Calculated properties

Calculations on monoclinic Sr3CaLa2Te6 in C2/m with r²SCAN+rVV10 yield a La 5d PDOS per atom integrated over occupied states of 2.2, a La 4f PDOS per atom integrated over occupied states of 0.2, a DOS-weighted average of E − EF over occupied La 4f states of -2.63 eV, a Te 5s PDOS per atom integrated over occupied states of 1.7, a DOS-weighted average of E − EF over occupied Te 5s states of -12.09 eV and a Te 5p PDOS per atom integrated over occupied states of 5.0.

Calculations on cubic UIr2Zn20 in Fd-3m with DFT (r2SCAN) yield a U 6d PDOS per atom integrated over occupied states of 4.6, a DOS-weighted average of E − EF over occupied U 6d states of -2.51 eV, a U 5f PDOS per atom integrated over occupied states of 3.0, a DOS-weighted average of E − EF over occupied U 5f states of -0.56 eV, an Ir 5d PDOS per atom integrated over occupied states of 8.6 and a DOS-weighted average of E − EF over occupied Ir 5d states of -3.30 eV.

With DFT (r2SCAN), we obtain for monoclinic Ba6AuGa2N in P2_1/c a Ba 5p PDOS per atom integrated over occupied states of 6.0, a DOS-weighted average of E − EF over occupied Ba 5p states of -14.08 eV, an Au 5d PDOS per atom integrated over occupied states of 9.9, a DOS-weighted average of E − EF over occupied Au 5d states of -4.88 eV, a Ga 4s PDOS per atom integrated over occupied states of 1.7 and a DOS-weighted average of E − EF over occupied Ga 4s states of -5.38 eV.

With DFT (r2SCAN), we obtain for tetragonal SrLa2B18 in P4/mmm a La 5d PDOS per atom integrated over occupied states of 1.6, a DOS-weighted average of E − EF over occupied La 5d states of -4.74 eV, a La 4f PDOS per atom integrated over occupied states of 0.2, a DOS-weighted average of E − EF over occupied La 4f states of -2.76 eV, a B 2p PDOS per atom integrated over occupied states of 2.4 and a DOS-weighted average of E − EF over occupied B 2p states of -5.56 eV.

Calculations on Co2B in Pnma with DFT (r2SCAN) yield a Co 3d PDOS per atom integrated over occupied states of 7.8, a DOS-weighted average of E − EF over occupied Co 3d states of -2.45 eV, a B 2p PDOS per atom integrated over occupied states of 2.8 and a DOS-weighted average of E − EF over occupied B 2p states of -4.55 eV.

Calculations on monoclinic BaLu2F8 in C2/m with DFT (r2SCAN) yield a Ba 5p PDOS per atom integrated over occupied states of 5.9, a centre of gravity of the occupied Ba 5p states with respect to the top of the valence band of -8.96 eV, a Lu 5d PDOS per atom integrated over occupied states of 0.9, a centre of gravity of the occupied Lu 5d states with respect to the top of the valence band of -2.95 eV, a Lu 4f PDOS per atom integrated over occupied states of 14 and a centre of gravity of the occupied Lu 4f states with respect to the top of the valence band of -0.50 eV.

Calculations on monoclinic Ba6PtIn2 in P2_1/c with DFT (r2SCAN) yield an In 5p PDOS per atom integrated over occupied states of 3.3 and a DOS-weighted average of E − EF over occupied In 5p states of -0.74 eV.

With r²SCAN+rVV10, we obtain for monoclinic Ag2IrF8 in C2/m an Ag 4d PDOS per atom integrated over occupied states of 9.5, a DOS-weighted average of E − EF over occupied Ag 4d states of -2.12 eV, an Ir 5d PDOS per atom integrated over occupied states of 6.1, a DOS-weighted average of E − EF over occupied Ir 5d states of -4.64 eV, a F 2p PDOS per atom integrated over occupied states of 5.5 and a DOS-weighted average of E − EF over occupied F 2p states of -4.50 eV.